Simulation summary

Within PBEsol on HSE06 geometries, a pair made of an indium-for-hafnium substitution and a fluorine-for-oxygen substitution (In_Hf–F_O) in monoclinic HfO2 (charge state +1, total spin 1/2, O site with CN = 3 (avg. O–Hf 2.08 Å), point group ≈ C1) is found to have a net spin on all the F atoms of 0.00 electrons, a net spin on all the Hf atoms of -0.04 electrons, a net spin on all the In atoms of 0.00 electrons and a net spin on all the O atoms of 1.04 electrons.
Within r2SCAN, an O atom (bonded to 3 Ga; to 2 Ga without the defect; 3.78 Å from the defect) at an O vacancy (charge +2; the missing O was bonded to 3 Ga; nearest metals Ga at 2.3 Å, Ga at 2.3 Å, Ga at 2.5 Å, Ga at 3.1 Å and Ga at 3.1 Å) in amorphous Ga2O3 (remark: not checked against measurements; a learned potential made the glass; without the cell's charged background, about 0.2 eV higher per unit of positive charge; with the core hole its sign may differ) is found to have an initial-state O 1s binding-energy shift (relative to its element's mean in the defect-free film) of 0.48 eV and an initial-state O 1s binding-energy shift (relative to the same atom without the defect) of 0.88 eV.
Within DD-r²SCAN, interstitial C in C [Fd-3m] (net spin 0 μB at charge 0 and 1 μB at charge -1) (remark: the spin is unsure; may be a broken-symmetry spin state) is found to have a transition level above valence band (0/-1) of 4.48 eV and a transition level below conduction band (0/-1) of 1.11 eV.
Within rev-vdW-DF2, the band of the Si-N stretch of NH2 bonded to Si (mixed with the motion of the slab's own bonds; one mode per cell) at the reacting site after the step N-HfCl2(NH2)* + NH3 → N-HfCl(NH2)2* + HCl (earlier: HfCl4 binds at N-H and loses Cl as HCl, then NH3 replaces the grafted group's Cl with NH2, releasing HCl) on β-Si3N4(0001) with 6.0 NH2/nm² and 6.0 NH/nm² (1.5 nm² surface cell) (remark: such values missed their lab check in r2SCAN+rVV10; the product may have lower forms; less sure, as it couples to atoms that were held) is found to have a harmonic wavenumber of 802 cm-1.
Within B3LYP-D4/C-PCM, the transition state in the aqueous cleavage of the Ge-Si bond of GeH2(SiH3)-SiH3 (a cluster model of SiGe) by HF (4 further explicit waters, etchant at 1 mol/L, direct path with no adduct; at this point: Ge-F forms, Ge-Si breaks and 4 H transfers) is found to have a Ge-Si distance (bond to the leaving group) of 3.200 Å, a magnitude of the imaginary frequency of 971 cm-1, a Ge-F distance (forming bond) of 1.880 Å and an angle between the forming bond and the bond to the leaving group of 170 degrees.
CH3 adsorbed on the (0001) face of ruthenium with an existing adlayer of 2.5 acac/nm² (1.59 nm² cell, acac: acetylacetonate) was studied in RPBE//rev-vdW-DF2 (remark: the same calculation in rev-vdW-DF2 missed its lab check on clean surfaces), where its adsorption energy (negative if bound) equals -1.22 eV.
An O atom (neighbours In at 2.16 Å (which has 5 O), In at 2.19 Å (5 O), In at 2.24 Å (5 O); 2.52 Å from the defect) at an O vacancy with one H 3.3 Å away (charge -1; as H on metal; the missing O was bonded to 3 In; the metals nearest to the vacant site are In at 1.4 Å, In at 1.9 Å, In at 2.3 Å, In at 3.1 Å and In at 3.8 Å) in amorphous In2O3 was studied in HSE06 ΔSCF on r²SCAN geometries (remark: not checked against measurements; a learned potential made the glass; metals trap two of the electrons, and in HSE06 such forms are almost never as stable as charge +1; without the cell's charged background, about 0.2 eV higher per unit of positive charge), where its core-level O 1s binding-energy shift (relative to its element's mean in the defect-free film) equals -1.25 eV.
the reaction Si3H8* → SiH3SiH2* + SiH3* on Ni-terminated δ-Ni2Si(100) (axes b < a < c) precovered with 2.9 PF3 per nm² (1.05 nm² cell) was studied in r²SCAN+rVV10//rev-vdW-DF2 (remark: the same calculation in rev-vdW-DF2 missed its lab check on clean surfaces' barriers; the layer rearranges into a higher form than its reference, and a lower one may exist; the barrier may be too low, as DFT didn't follow the whole path), where its reverse activation barrier from the separately adsorbed products equals 1.75 eV and its energy of the transition state relative to the gas-phase reactant equals -3.03 eV.
Within PBEsol on r²SCAN geometries, the cadmium interstitial (Cd_i) in HfC [Fm-3m, cubic] (remark: not checked against measurements; it pushes an atom of C off its site) is found to have a solution energy (against bulk Cd) of 8.91 eV.
A ruthenium-for-titanium substitution (Ru_Ti) in rutile TiO2 (spin state with total moment 2 μB for defect charge 0 and 1 μB for defect charge -1) was studied in r2SCAN (remark: depends on the cell's size; this method missed its lab check), where its transition level above valence band (0/-1) equals 1.56 eV and its transition level below conduction band (0/-1) equals 0.65 eV.
A Zn atom (neighbours O at 1.93, 1.96 and 1.98 Å; H at 1.76 Å; nearest metal Ga at 2.97 Å; 1.76 Å from the defect) at an O vacancy holding one H (charge 0; as H on metal; the missing O was bonded to 2 Ga and 1 Zn; nearest metals Ga at 1.8 Å, Ga at 1.8 Å, Zn at 1.9 Å, Zn at 3.3 Å and Zn at 3.4 Å) in amorphous gallium zinc oxide with an atomic Ga:Zn ratio of 1:5 was studied in HSE06 on r²SCAN geometries (remark: not checked against measurements; a learned potential made the glass; it may ionize in a larger cell; the isotropic part lacks core polarization; this form is never the stable one in HSE06), where its isotropic ⁶⁷Zn hyperfine coupling equals -6.5 MHz, its principal ⁶⁷Zn hyperfine value (smallest in size) equals -3.6 MHz, its principal ⁶⁷Zn hyperfine value (middle in size) equals -6.8 MHz and its principal ⁶⁷Zn hyperfine value (largest in size) equals -9.1 MHz.
Within r²SCAN ΔSCF, an O atom (neighbours Ga at 1.90 Å (which has 4 O), Ga at 1.91 Å (4 O), Ga at 1.93 Å (4 O); 2.78 Å from the defect) at an O vacancy (charge 0; the missing O was bonded to 2 Ga and 1 Zn; nearest metals Ga at 1.7 Å, Zn at 1.7 Å, Ga at 2.4 Å, Ga at 3.2 Å and Ga at 3.5 Å) in amorphous gallium zinc oxide with an atomic Ga:Zn ratio of 2:1 (remark: not checked against measurements; a learned potential made the glass) is found to have a core-level O 1s binding-energy shift (relative to its element's mean in the defect-free film) of 0.84 eV.
Within r²SCAN+rVV10 on rescaled rev-vdW-DF2 geometries, B diffusion from a deeper to a shallower site at Si/Ti-terminated Ti5Si3(0001) (B coverage 2.1 nm⁻², lowest-energy subsurface site (depth ≤ 2.15 Å) → lowest-energy adsorption site) (remark: not checked against measurements; the slab may have a lower magnetic state) is found to have an overall barrier (without zero-point energy) of 2.51 eV.
Within r²SCAN+rVV10, AlN in the layered hexagonal phase constrained to stay flat, with As replacing 8.33% of the anions (σ = 0, Al48N44As4 supercell) is found to have a volume per cation site of 20.93 Å³ and a c/a ratio of 1.183.
Within RPBE//rev-vdW-DF2, the reaction Mo(PhEt)2* → Mo(PhEt)* + PhEt* on Mo(321) precovered with 7.8 H per nm² (1.67 nm² cell, PhEt: ethylbenzene) (remark: an adsorbate's ring lies on the surface, and has nearly left its metal; DFT didn't follow the whole path) is found to have an activation barrier from the adsorbed reactant of 0.41 eV.
The etch step (*Si)3CH + Br(g) → (*Si)3C• + HBr(g) (Br• taking H) on 4H-polytype SiC(000-1) with one H atom bonded to each outermost C (0.98 nm² supercell) was studied in HSE06-D3(BJ)//r²SCAN+rVV10 (remark: this method missed its lab check on barriers; its electronic state is in doubt; no saddle was found; on the hexagonally stacked one of this polytype's two terraces; semilocal DFT tends to lower or remove radicals' barriers; the gas has taken charge in one state, which semilocal DFT tends to put too low), where its activation barrier (from the adsorbed state) equals 1.14 eV.